DFT results

In2GaAs2Sb (space group P3m1), -0.8% uniaxial strain along [0001]
functional: HSE12
density of states within about 0.2 eV of the Fermi energy: 0.028 states/eV per atom

Ti$_{4}$AuAg intermetallic (space group Cmmm, no. 65)
functional: OFR2
density of states within about 0.2 eV of the Fermi energy: 0.554 states/eV per atom

Zr$_{2}$CSn (space group R$\bar{3}$m, no. 166), in the Ti$_{2}$CSn lattice
functional: vdW-DF2
density of states within about 0.2 eV of the Fermi energy: 0.442 states/eV per atom
average Fermi velocity: 4.898 10⁵ m/s

ZrNb$_{2}$Mo$_{3}$ intermetallic (space group P4/mmm, no. 123), in the TiNb$_{2}$Mo$_{3}$ lattice
functional: WC
density of states within about 0.2 eV of the Fermi energy: 0.926 states/eV per atom